Compound; Space group; Method; Mean nearest-neighbour (NN) distance of germanium for a coordination number of 12 [angstrom]
Cu21SiGe2; Immm; r2SCAN; 2.565